Simulation summary

According to TPSSh, Pb2TiZrO6 (space group P4mm, no. 99) has a calculated smallest direct gap of 3.050 eV.